{"formula": "zincite (zinc oxide)", "case": "vacancy on the O sublattice complexed with a Cu-for-Zn substitution, charge 0, spin 1/2, about Cs symmetry, nucleus: Zn with 4 O at 1.96 to 2.00 Å, 3.19 Å from the atom with the most spin", "xc": "HSE06 hybrid DFT", "remark": "this charge is never the stable one", "CQ(⁶⁷Zn) [MHz]": 4.34, "ηQ": 0.51, "spin density integrated over the atom's Voronoi cell [electrons]": 0.002, "Nd↑ − Nd↓ in the atom's PAW sphere [electrons]": 0.002}